Simulation summary

trigonal Ir2PtCoSi5 (space group P3m1)
functional: r²SCAN+rVV10
formation energy: -0.4 eV/atom

triclinic Si24H56BiI9N4 (space group P-1)
functional: DFT-LDA
remark: doubtful: it includes the strain energy of another functional's geometry
formation energy: -0.2 eV/atom

trigonal NiIr2Mo3Si3 (space group P3m1)
functional: GGA-PBEsol
formation energy: 0.0 eV/atom

cubic WMoBa2O6 (space group Fm-3m)
functional: r²SCAN
formation energy: -2.7 eV/atom

tetragonal Rh4VTi3 (space group I4/mmm)
functional: GGA-PBEsol
formation energy: -0.6 eV/atom

rhombohedral Na3SbF6 (space group R3)
functional: r²SCAN
formation energy: -2.8 eV/atom

cubic Bi4SiSe8 (space group F-43m)
functional: r²SCAN
formation energy: -0.4 eV/atom

Rb2PuCl6 (space group P-3m1)
functional: GGA-PBEsol
formation energy: -2.0 eV/atom

tetragonal Ca4SbSe2Cl (space group I4/mmm)
functional: SCAN+rVV10
formation energy: -2.0 eV/atom

rhombohedral Ga2Ta5C3 (space group R-3m)
functional: PET-OMat-S (machine-learned potential)
formation energy: -0.6 eV/atom

cubic InFe2U (space group Fm-3m)
functional: MS0
remark: doubtful
formation energy: 0.2 eV/atom

monoclinic NbMoVS6 (space group Cm)
functional: r²SCAN+D3(BJ)
remark: doubtful: it includes the strain energy of another functional's geometry
formation energy: -1.1 eV/atom

orthorhombic PbAg6Mg5 (space group Immm)
functional: GGA-PBEsol
formation energy: -0.2 eV/atom

orthorhombic Al4N2PAs (space group Pmm2)
functional: rev-vdW-DF2
formation energy: -0.3 eV/atom

orthorhombic SnSrOSe2 (space group P2_12_12_1)
functional: r²SCAN
formation energy: -1.6 eV/atom

orthorhombic InCuTe2 (space group Pmn2_1)
functional: MS1
remark: doubtful: it includes the strain energy of another functional's geometry
formation energy: -0.2 eV/atom
observed: InCuTe2 (I-42d): formation enthalpy -107.1 kJ/mol

tetragonal CuRh8 (space group I4/mmm)
functional: GGA-PBEsol
formation energy: 0.1 eV/atom

orthorhombic PbSrPCl (space group Pmm2)
functional: rVV10
formation energy: -1.0 eV/atom

hexagonal Nb3ZrSi2Sn2 (space group P-6m2)
functional: r²SCAN
formation energy: -0.3 eV/atom

hexagonal IrSb (space group P6_3mc)
functional: GGA-PBEsol
formation energy: 0.3 eV/atom

NiCuAl4 (space group P3m1)
functional: SCAN+rVV10
remark: doubtful: it includes the strain energy of another functional's geometry
formation energy: -0.2 eV/atom

trigonal Bi4InSe7 (space group P-3m1)
functional: DFT-LDA
remark: doubtful: it includes the strain energy of another functional's geometry
formation energy: -0.4 eV/atom

monoclinic Hg2Ca3AsP3 (space group Cm)
functional: DFT-LDA
formation energy: -0.8 eV/atom

rhombohedral TaCr3Cu2S8 (space group R-3m)
functional: HSE
remark: not the ground state
formation energy: -1.0 eV/atom